Simulation summary

We ran PBEsol on a neutral Fe vacancy defect (11-fold site) in ordered Fe$_5$Ga$_{0.5}$Al$_{2.5}$ (C2) (cell size N$_{atoms}$ = 32) and found that its density of states within about 0.4 eV of the Fermi energy is 0.786 states/eV per atom, its electron spin polarization in an energy window around E$_F$ is -34.69 %, its total magnetic moment per cell is 37.13 μB and its maximum site-projected spin moment is 2.295 μB.
We ran HISS on Au substituting for Pd (12-fold site) in LaPd8Cu4 (C2/m) (1 in 16) and found that its density of states within about 0.4 eV of the Fermi energy is 0.234 states/eV per atom.